[HSE06] Li7TaO6 (R3), -0.5% biaxial strain in the (10-10) plane (remark: doubtful): mean electron effective mass = 2.41 electron masses
[vdW-DF] scheelite zirconium orthogermanate, +6.75% shear, axes [100] and [001] (remark: doubtful): mean electron effective mass = 1.00 electron masses
[vdW-DF] orthorhombic NbCs3O4 (Imm2, orthorhombic), +1.5% (001) biaxial strain: mean electron effective mass = 0.53 electron masses
[PBEsol+D3] Rb2MgCdF6 (Fm-3m), -2% biaxial strain in the (001) plane: mean electron effective mass = 0.49 electron masses
[GGA-PBEsol] orthorhombic ordered Cd0.75Hg0.25S0.75Se0.25 (Amm2, orthorhombic): mean electron effective mass = 0.05 electron masses
[vdW-DF-C09] monoclinic thiocarbamide (CH4N2S) (P2_1/c, monoclinic), 8 GPa: mean electron effective mass = 1.02 electron masses
[optB88-vdW] TiSi3O8 (P2/m), +0.5% biaxial strain in the (001) plane: mean electron effective mass = 1.13 electron masses
[TASK] tetragonal Al2GeS (I-42d, tetragonal), 6 GPa: mean electron effective mass = 0.29 electron masses
[GGA-PBEsol] monoclinic Ga3LuC3 (Cc, monoclinic): mean electron effective mass = 0.53 electron masses
[vdW-DF2] Al2SSeTe (Cm): mean electron effective mass = 0.26 electron masses
[GLLB-SC] orthorhombic silicon(IV) oxide (SiO2) (P2_12_12_1, orthorhombic): mean electron effective mass = 0.58 electron masses [measured: SiO2 (amorphous): electron mass 0.5 m_e (film, tunnelling effective mass, thermally grown thin oxide, Fowler-Nordheim tunnelling)]
[GGA-PBEsol] monoclinic ordered AlGaS2.5Se0.5 (C2, monoclinic): mean electron effective mass = 0.43 electron masses
[r2SCAN+D3(BJ)] SrPbCl6 (R-3m), on the lattice of SrPtCl6: mean electron effective mass = 0.20 electron masses
[r2SCAN+D3(BJ)] C17H13F3O5S (P-1), at 2 GPa: mean electron effective mass = 3.75 electron masses
[GGA-PBEsol] tetragonal MnK2Cl4Br2 (I4/mmm, tetragonal): mean electron effective mass = 0.65 electron masses
[rev-vdW-DF2] TiPt2S6 (R-3), at 3 GPa (remark: doubtful: the gap is so narrow that the bands may be inverted): mean electron effective mass = 1.03 electron masses